DFT results

When the (1 1 0) surface plane of RbNd2CuS4 (rubidium neodymium copper sulfide) (Cmcm) is calculated with r2SCAN+rVV10, the surface energy per unit area is 0.74 J m-2.
We ran r²SCAN on LiCd2InSe4 (lithium cadmium indium selenide) (Cm) and found that its formation enthalpy is -0.89 eV/atom.
When the neutral tellurium vacancy in Sb4Sc5Te (Immm) (Te-rich) is calculated with r2SCAN+rVV10, the formation enthalpy is 4.05 eV.
When hydrogen in an interstitial position in C2NZr3 (P-3m1) is calculated with r²SCAN (remark: in a cell of 18 atoms), the Eb of one added H atom is -1.13 eV and the lattice volume expansion due to a single hydrogen interstitial is 2.4 Å³.